| Formula | Case | Functional | Remark | (+1/-1) charge transition level above the VBM of amorphous Al₂O₃ [eV] | Conduction band minimum of amorphous Al₂O₃ minus the (+1/-1) charge transition level [eV] | (+1/-1) charge transition level above the VBM of amorphous SiO₂ [eV] | Conduction band minimum of amorphous SiO₂ minus the (+1/-1) charge transition level [eV] |
|---|---|---|---|---|---|---|---|
| Si_Al near the a-Al₂O₃/a-SiO₂ interface | d = 4.9 Å from interface 2 into a-Al₂O₃, local coordination 5 × O | HSE06 | one site in one model; the glass itself may hold the carrier; includes a wider rearrangement of the stack; not converged with the cell's size; this method missed its lab check | 4.78 | 0.66 | 5.27 | 2.20 |